Simulation summary

Compound & Space group & Method & Remark & Result \\
\hline
Na$_{3}$EuBr$_{6}$ & R3 & r²SCAN+rVV10 & - & cell volume per atom 30.6 Å3/atom \\
orthorhombic C4H4AgN3O2 & Pca2_1 & r²SCAN+rVV10 & - & elastic modulus c$_{44}$ 6.1 GPa; elastic modulus c$_{55}$ 12.1 GPa; elastic modulus c$_{66}$ 3.4 GPa \\
Li$_{5}$PuO$_{5}$ & C2/m & DFT (r2SCAN) & - & formation energy -2.40 eV per atom \\
Pb$_{7}$SeBr$_{12}$ & R$\bar{3}$ & r²SCAN+rVV10 & - & band center ε_4p − E$_{VBM}$ of occupied Br states -1.95 eV \\
Y$_{2}$Ni$_{3}$ZnSi$_{4}$ & P$\bar{4}$m2 & DFT (r2SCAN) & metallic, and in good metals electrons carry most of the heat & Pugh's ratio B/G 1.82; longitudinal sound velocity 6.40 km s⁻¹; shear wave velocity 3.61 km s⁻¹; average acoustic velocity 4.01 km s⁻¹; Debye temp. 483 K; κ$_{min}$ 1.2 W m⁻¹ K⁻¹ \\
LaTaS$_{4}$ & I4$_{1}$/amd & r²SCAN+rVV10 & - & elastic modulus c$_{11}$ 98.7 GPa; elastic modulus c$_{12}$ 20.5 GPa; elastic modulus c$_{13}$ 36.6 GPa; elastic modulus c$_{33}$ 130 GPa; elastic modulus c$_{44}$ 17.3 GPa; elastic modulus c$_{66}$ 2.4 GPa \\
Hg$_{6}$As$_{2}$BrCl$_{2}$ & P$\bar{1}$ & r²SCAN+rVV10 & - & nearest-neighbour spacing d(As–As) 2.47 Å; minimum mercury–chlorine bond distance d$_{min}$ 2.49 Å; minimum mercury–arsenic bond distance d$_{min}$ 2.52 Å; minimum mercury–bromine bond distance d$_{min}$ 2.99 Å \\
MoMnGaC & P6$_{3}$mc & DFT (r2SCAN) & - & volume magnetization μ$_{0M}$ 0.49 T; spin polarization ratio at the Fermi level -57 % \\
Ba$_{2}$SrBiO$_{6}$ & P2$_{1}$/c & DFT (r2SCAN) & - & magnetic moment 0.10 μB/atom \\
Mg$_{3}$Bi & Pm$\bar{3}$m & DFT (r2SCAN) & - & interband imaginary permittivity ε″ at 0.5 eV 42; interband imaginary permittivity ε″ at 0.75 eV 65; interband imaginary permittivity ε″ at 1 eV 27; interband imaginary permittivity ε″ at 1.25 eV 23; interband imaginary permittivity ε″ at 1.5 eV 22; interband imaginary permittivity ε″ at 2 eV 21 \\
ScIrPtAl & F$\bar{4}$3m & DFT (r2SCAN) & - & calculated E$_{g}$^SOC 0.00 eV \\
Y$_{3}$AsTe$_{2}$ & P$\bar{3}$m1 & r²SCAN+rVV10 & - & Y 4d orbital occupancy per atom 2.1; As 4s orbital occupancy per atom 1.5; occupied As 4s band centre relative to E$_{F}$ -11.53 eV; As 4p orbital occupancy per atom 3.9; occupied As 4p band centre relative to E$_{F}$ -3.43 eV; Te 5s orbital occupancy per atom 1.6 \\
Sc3Pd2Ga & P4/mmm & DFT (r2SCAN) & - & bandwidth of hyperbolic dispersion 0.00 eV; ⟨ε$_{2}$^inter⟩ (800–2500 nm) 29 \\
KCu$_{2}$PdBr$_{8}$ & P$\bar{1}$ & hybrid DFT (HSE06) & - & calculated minimum direct band gap 0.47 eV \\
Mg$_{2}$Co$_{3}$Ga & P6$_{3}$/mmc & DFT (r2SCAN) & - & magnetic moment 0.71 μB/atom \\
LaNi5Ge3 & Cmcm & DFT (r2SCAN) & - & lightness (L*) 78; a* 0.00; CIELAB b* 8; CIELAB chroma C* 8 \\
La$_{4}$Se$_{7}$S & P1 & r²SCAN+rVV10 & - & cell volume per atom 25.5 Å3/atom \\
CuSn$_{2}$Sb$_{3}$ & Cc & r²SCAN+rVV10 & - & average Bader charge of Cu -0.03 e; average Bader charge of Sn 0.32 e; average Bader charge of Sb -0.20 e \\
ZnGaON & P3m1 & DFT (r2SCAN) & - & Pugh's ratio B/G 2.38; longitudinal sound velocity 6.47 km s⁻¹; shear wave velocity 3.35 km s⁻¹; average acoustic velocity 3.75 km s⁻¹; Debye temp. 492 K; κ$_{min}$ 1.4 W m⁻¹ K⁻¹ \\
BaGa2As2 & P21/c & r²SCAN+rVV10 & - & elastic modulus c$_{46}$ 8.0 GPa \\
CuGe$_{2}$SiP$_{4}$ & I$\bar{4}$2m & DFT (r2SCAN) & - & average Bader charge of Cu 0.28 e; average Bader charge of Ge 0.67 e; average Bader charge of Si 2.07 e; average Bader charge of P -0.92 e \\
Ca$_{2}$CoIn$_{8}$ & P4/mmm & DFT (r2SCAN) & - & Co 3d orbital occupancy per atom 8.0; occupied Co 3d band centre relative to E$_{F}$ -1.42 eV; In 5s orbital occupancy per atom 1.2; occupied In 5s band centre relative to E$_{F}$ -5.35 eV; In 5p orbital occupancy per atom 2.2; occupied In 5p band centre relative to E$_{F}$ -2.96 eV \\
Y3ScS4 & Cmmm & DFT (r2SCAN) & - & bulk modulus K 101 GPa \\
SrZrSb & P4/nmm & r²SCAN+rVV10 & - & calculated E$_{g}$^SOC 0.00 eV \\
Cs$_{2}$Sr$_{2}$IrO$_{6}$ & C2/m & DFT (r2SCAN) & - & minimum iridium–oxygen bond distance d$_{min}$ 1.96 Å; minimum strontium–oxygen bond distance d$_{min}$ 2.49 Å; minimum cesium–oxygen bond distance d$_{min}$ 2.95 Å \\
ScHf2Ir3 & P4/mmm & DFT (r2SCAN) & - & electronic density of states at the Fermi level N(E$_{F}$) 0.53 per eV per atom \\
Mg5IrAu & P4/mmm & DFT (r2SCAN) & - & spectral reflectance R(λ) at 450 nm 58 %; spectral reflectance R(λ) at 550 nm 63 %; spectral reflectance R(λ) at 633 nm 69 %; spectral reflectance R(λ) at 650 nm 70 % \\
Ba2TeSe4 & P21/m & r²SCAN+rVV10 & - & ρ$_{calc}$ 5.34 g/cm3 \\
K$_{3}$Nb$_{2}$Se$_{11}$ & P2$_{1}$/c & r²SCAN+rVV10 & - & average Bader charge of K 0.83 e; average Bader charge of Nb 1.71 e; average Bader charge of Se -0.54 e \\
Hf$_{8}$C$_{5}$ & R$\bar{3}$m & DFT (r2SCAN) & - & cell volume per atom 15.2 Å3/atom \\
BaNi(CO3)2 & R-3 & r²SCAN+U & - & m$_{e}$* in the ab plane 3.6 m₀ \\
Bi$_{2}$CuVO$_{7}$ & P$\bar{1}$ & r²SCAN shifted to the HSE06 gap & - & calculated absorption edge offset above E$_{g}$ 0.32 eV; photon energy hν at the 10 per micron onset of direct absorption 1.18 eV; α$_{direct}$ at λ = 589 nm 9.9 per μm; photovoltaic efficiency limit of a 0.5 μm film from direct optical transitions 19.5 % \\